{"formula": "ZrSn2S4Se2", "sg": "P3m1", "case": "+3% uniaxial strain along [11-20]", "xc": "LDA", "calculated bandgap energy [eV]": 0.4}